formula, space group, theory, remark, static dielectric constant κ
Te4As3PS2, Cm, r2SCAN+D3(BJ), doubtful, 92
Bi6MoO12, R-3, DFT-PBEsol, -, 84
SrSbO2Cl, Cmcm, DFT-PBEsol, -, 12
Rb2Ga2As2O, C2/m, DFT-PBEsol, doubtful, 13
Ca3Bi3As2PSe2S, P1, DFT-PBEsol, doubtful, 33
BaSrMgH6, P3m1, DFT-PBEsol, -, 16
Ca3MgNb2N6, P1, DFT-PBEsol, -, 22
ordered Cs0.5Rb1.5PdSe2, Cm, DFT-PBEsol, -, 10
K2LaO6At, Fm-3m, DFT-PBEsol, doubtful, 19
Ca3Ag3As2P, P-62m, DFT-PBEsol, doubtful, 33
K3Rb2AuO2Te, P-4m2, DFT-PBEsol, -, 8
HfGeO4, P4/nbm, DFT-PBEsol, -, 20